Formula & Case & Theory & Remark & Excess energy over the rutile-type (P42/mnm) bulk crystal [meV per cation] & Energy of the parent bulk crystal relative to bulk rutile (P42/mnm) [meV per cation] \\
\hline
a free-standing (210) film of 3 cation layers cut from brookite (Pbca) TiO2 & indexed on a 9.2 × 5.4 × 5.1 Å cell, bare & r2SCAN on r2SCAN+rVV10 geometries & not checked against measurements; these methods wrongly put other TiO2 phases below rutile & 301.3 & -28.7 \\